{"formula": "La2CoCu3", "sg": "Pmm2, orthorhombic", "xc": "r2SCAN", "avg. Bader vol. (La) [Å3]": 22.7, "avg. Bader vol. (Co) [Å3]": 19.3, "avg. Bader vol. (Cu) [Å3]": 19.4}
{"formula": "SrAg2NpBr8", "sg": "P-1", "xc": "r2SCAN+rVV10", "net magnetization [T]": 0.092}
{"formula": "Au3Sn2Si", "sg": "C2/c, monoclinic", "xc": "r2SCAN", "volume [Å3/atom]": 23}
{"formula": "Am(CN2)Cl", "sg": "P21/m", "xc": "r2SCAN", "magnetic moment at the Am site [μ_B]": 5.62}